DFT results

| Crystal | Symmetry | Theory | Formation energy relative to the convex hull [meV atom⁻¹] | Crystal binding energy relative to isolated atoms [eV atom⁻¹] | Crystallographic density D$_x$ [g/cm³] |
|---|---|---|---|---|---|
| triclinic C$_{12}$H$_{16}$NiS$_8$ | P1 | r2SCAN+rVV10 | 115 | 4.37 | 1.84 |